Compound & Space group & Method & Remark & Result \\
\hline
SrFeAsO & P21/m & r2SCAN meta-GGA & - & heat of formation -1.45 eV per atom \\
AgBaCuSe$_4$Ti(001) surface & I$\bar{4}$, No. 82 & r2SCAN meta-GGA & perhaps lowered by a distortion & E$_{surf}$ 0.43 J m⁻² \\
LiFeAlH6 & P312 & r2SCAN meta-GGA & - & mass loss as H$_2$ in the first decomposition step 4.73 % \\
LiMgCr6GaC3 & Ama2 & r2SCAN meta-GGA & - & heat of formation 0.05 eV per atom \\
BaGaN$_2$Ti$_5$ & P4/mmm, No. 123 & r2SCAN meta-GGA & the magnetic order is undecided & max. atomic moment 0.37 μB; magnetisation μ$_{0M}$ 0.14 T; magnitude of the spin polarization at the Fermi level 12 %; energy advantage of parallel spin alignment over the best alternative arrangement 5 meV per magnetic atom \\
O$_5$PtZn$_3$ & Pbam, No. 55 & r2SCAN meta-GGA & - & total magnetic moment per atom 0.00 μB/atom \\
As$_2$GePd & P$\bar{3}$m1, No. 164 & r2SCAN+rVV10 & - & crystal density 7.21 g/cm3; formation energy with respect to competing phases 315 meV per atom; cohesive energy (E$_{coh}$) 3.61 eV per atom; Fermi-level density of states 0.44 per eV per atom \\
ordered Mg$_{0.25}$Hg$_{0.75}$Pt & I4/mmm, No. 139 & r2SCAN meta-GGA & - & heat of formation -0.25 eV per atom \\